{"formula": "the gas-phase reaction SiH3(NiPr2) + HF → SiH2F(NiPr2) + H2", "xc": "transition-state theory on r²SCAN-D4//PBE0-D3(BJ)", "remark": "not checked against measurements; the barrier from the reactants' complex may be much higher", "log10 of the rate per molecule in s⁻¹ at a co-reactant partial pressure of 100 Pa and 200 °C": -7.0, "log10 of the rate per molecule in s⁻¹ at a co-reactant partial pressure of 100 Pa and 300 °C": -5.4, "log10 of the rate per molecule in s⁻¹ at a co-reactant partial pressure of 100 Pa and 400 °C": -4.2}
{"formula": "vitreous Nb₂O₅", "case": "one He atom, guest at the saddle point in one glass model's migration bottleneck, inside a ring with 6 Nb and 6 O members, centred 1.95 Å from the nearest atom before gas insertion, tightest contact He to O 2.25 Å", "xc": "r²SCAN+rVV10", "remark": "a learned potential made the glass", "highest harmonic normal-mode frequency of the gas species with the glass network fixed [cm-1]": 550, "harmonic wavenumber ν̃ of the 2nd highest guest mode in a rigid glass matrix [cm-1]": 400}
{"formula": "amorphous In-Ga-Zn oxide (In:Ga:Zn = 5:1:3)", "case": "O atom (bonded to 4 In; 3.16 Å from the defect) at an O vacancy holding one H (charge +1; as H on metal; the missing O was bonded to 3 In and 1 Zn; nearest metals In at 2.0 Å, In at 2.2 Å, Zn at 2.2 Å, In at 2.7 Å and In at 3.5 Å)", "xc": "HSE06 on r²SCAN geometries", "remark": "such values missed their lab check; a learned potential made the glass; the sign means little, as η is near 1", "¹⁷O quadrupolar coupling constant C_Q [MHz]": -1.29}
{"formula": "clean Rh(111)", "case": "Si atom (bonded to 3 N, and to 2 Rh of the surface) of intact adsorbed SiH(NMe2)3, adsorbate coverage of 1.01 per nm²", "xc": "PBEsol ΔSCF on r²SCAN+rVV10 geometries", "remark": "not checked against measurements; partly dissociated, with a bond stretched by over 18%; at best metastable, as a reacted form is lower", "core-level Si 2p3/2 binding-energy shift (relative to Si bonded to H and 3 N in gaseous SiH(NMe2)3, after adding the adsorbate-free surface's work function) [eV]": -0.45}